Relaxed structures from a DFT study of the gas-phase ligand exchange ScHCl2 + BH3 → ScH2Cl + BH2Cl

They can include metastable forms and fragments. Learned potentials proposed many of the starting structures.

The reactants' complex (1 B, 2 Cl, 4 H and 1 Sc atoms, singlet), relaxed in ωB97X-D3(BJ):
8
pbc="F F F"
Sc 0.981 0.385 -0.13
Cl 2.789 -0.974 -0.363
Cl 1.337 2.629 -0.149
H -0.503 -0.076 1.191
B -1.084 -0.437 0.127
H -0.3 -1.257 -0.389
H -2.184 -0.853 0.308
H -1.036 0.583 -0.596
